We ran DFT-r2SCAN on Y3Pd2In4 (P-6) and found that its wavelength (dip in reflectance) is 440 nm and its reflectance (dip in reflectance) is 49 %.
We ran DFT-r2SCAN on ScRh6Ir (Fm-3m) and found that its wavelength (dip in reflectance) is 400 nm and its reflectance (dip in reflectance) is 62 %.
We ran DFT-r2SCAN on Y2ZnGa3 (No. 25) and found that its wavelength (dip in reflectance) is 550 nm and its reflectance (dip in reflectance) is 44 %.
We ran DFT-r2SCAN on Mg3Ga8 (No. 71) and found that its wavelength (dip in reflectance) is 740 nm and its reflectance (dip in reflectance) is 61 %.
We ran DFT-r2SCAN on YCuZn6 (No. 166) and found that its wavelength (dip in reflectance) is 570 nm and its reflectance (dip in reflectance) is 52 %.
When Y6GaTe5 (No. 12) is calculated with r2SCAN+rVV10, the wavelength (dip in reflectance) is 420 nm and the reflectance (dip in reflectance) is 24 %.
When Nd2Te5 (No. 63) is calculated with r2SCAN+rVV10, the wavelength (dip in reflectance) is 540 nm and the reflectance (dip in reflectance) is 24 %.
When RhInSn2 (No. 63) is calculated with DFT-r2SCAN, the wavelength (dip in reflectance) is 460 nm and the reflectance (dip in reflectance) is 55 %.
We ran DFT-r2SCAN on BaCa2Ag2Sn2 (R-3m) and found that its wavelength (dip in reflectance) is 400 nm and its reflectance (dip in reflectance) is 40 %.
When RaHg5 (No. 191) is calculated with DFT-r2SCAN, the wavelength (dip in reflectance) is 540 nm and the reflectance (dip in reflectance) is 45 %.
We ran DFT-r2SCAN on TaNiRuRh (No. 47) and found that its wavelength (dip in reflectance) is 720 nm and its reflectance (dip in reflectance) is 58 %.
When La4As3O4 (Amm2) is calculated with DFT-r2SCAN, the wavelength (dip in reflectance) is 520 nm and the reflectance (dip in reflectance) is 22 %.